DFT-HSE06 predicts that MgZnAl8Hf2N12 (Cm, No. 8) (remark: doubtful: it includes the strain energy of another functional's geometry) has a mixing energy relative to MgAl4HfN6 and ZnAl4HfN6 in the Cm structure of -0.477 meV atom⁻¹.